When interstitial H in amorphous InGaZnO4 (cooled at 3 K/ps) (mean over sites) is calculated with HSE06 (relaxed in HSE06) (remark: a learned potential made the glass; not checked against measurements; leaves out levels buried in the valence band, so may be too shallow; some of its traps are shallow in r2SCAN, and may ionise in a larger cell), the filled Kohn-Sham defect level relative to the conduction band minimum (charge -1, as a hydroxyl beside two trapped electrons) is -1.02 eV. When O-vacancy defect in a-In-Ga-Zn-O of metal composition In:Ga:Zn = 1:4:1 (atomic) (mean over sites) is calculated with HISS (remark: a learned potential made the glass; leaves out levels buried in the valence band, so may be too shallow; some of its traps are shallow in r2SCAN, and may ionise in a larger cell), the filled Kohn-Sham defect level relative to the conduction band minimum (charge 0) is -2.57 eV. When hydrogen interstitial (H_i) in a-In-Ga-Zn-O with In:Ga:Zn = 2:1:3 (mean over sites) is calculated with HISS (remark: a learned potential made the glass; not checked against measurements; leaves out levels buried in the valence band, so may be too shallow; some of its traps are shallow in r2SCAN, and may ionise in a larger cell), the filled Kohn-Sham defect level relative to the conduction band minimum (charge -1, as a hydroxyl beside two trapped electrons) is -1.16 eV. When an O vacancy holding one H in amorphous In-Ga-Zn oxide (In:Ga:Zn = 10:1:1) (mean over sites) is calculated with HSE06 (relaxed in HSE06) (remark: a learned potential made the glass; not checked against measurements; leaves out levels buried in the valence band, so may be too shallow; some of its traps are shallow in r2SCAN, and may ionise in a larger cell), the filled Kohn-Sham defect level relative to the conduction band minimum (charge -1) is -0.65 eV. We ran DFT-HSE06 on hydrogen interstitial (H_i) in a-In-Ga-Zn-O with In:Ga:Zn = 1:3:2 (mean over sites) (remark: a learned potential made the glass; not checked against measurements; leaves out levels buried in the valence band, so may be too shallow; some of its traps are shallow in r2SCAN, and may ionise in a larger cell) and found that its filled Kohn-Sham defect level relative to the conduction band minimum (charge -1, as a hydroxyl beside two trapped electrons) is -1.28 eV. When missing oxygen atom in amorphous Ga-Zn oxide with an Ga-to-Zn atomic ratio of 2:1 (mean over sites) is calculated with DD-PBE0 (remark: a learned potential made the glass; may be too deep; leaves out levels buried in the valence band, so may be too shallow), the filled Kohn-Sham defect level relative to the conduction band minimum (charge 0) is -3.55 eV. When V_O containing one H in amorphous In_1Ga_1Zn_2O_x (mean over 6 sites with 1 In + 1 Ga + 2 Zn around the site) is calculated with DFT-HSE06 (remark: a learned potential made the glass; not checked against measurements; leaves out levels buried in the valence band; some of its traps are shallow in r2SCAN, and may ionise in a larger cell), the filled Kohn-Sham defect level relative to the conduction band minimum (charge -1) is -1.10 eV. We ran HSE06 (relaxed in HSE06) on missing oxygen atom in amorphous In-Ga oxide with an In-to-Ga atomic ratio of 2:1 (mean over sites) (remark: a learned potential made the glass; probably too shallow; leaves out levels buried in the valence band, so may be too shallow; some of its traps are shallow in r2SCAN, and may ionise in a larger cell) and found that its filled Kohn-Sham defect level relative to the conduction band minimum (charge 0) is -1.14 eV.